formula, symmetry, system, functional, remark, result
Ti₈CN₄, "R-3m, rhombohedral", "neutral vacancy on the Ti sublattice (V_{Ti}) (3-fold site), 26 atoms per supercell, pure elements as reference", DFT-HSE06, doubtful: it includes the strain energy of another functional's geometry, energy of formation 2.7 eV
(010)-oriented Cu₂Zn₃ surface, "Fdd2, orthorhombic", 9.2 Å thick film, DFT-PBEsol, -, γ_surf 1.5 J m-2